CsBr2F (space group P4/mmm) | r2SCAN+rVV10 | bulk modulus 21 GPa
Rb2Hg2PdCl8 (space group C2/m) | r2SCAN+rVV10 | bulk modulus 19 GPa
HgAg2GeTeS3 (space group Cm) | r2SCAN+rVV10 | bulk modulus 49 GPa
Na3La9O27B8 (space group P-62m) | DFT (r2SCAN) | bulk modulus 118 GPa
Bi3Sc5S (space group P63/mcm) | DFT (r2SCAN) | bulk modulus 75 GPa
C15H10ClNO2 (space group P-1) | r2SCAN+rVV10 | bulk modulus 14 GPa
InCdPS (space group R3m) | r2SCAN+rVV10 | bulk modulus 66 GPa
RhLaSiN (space group P4/nmm) | DFT (r2SCAN) | bulk modulus 159 GPa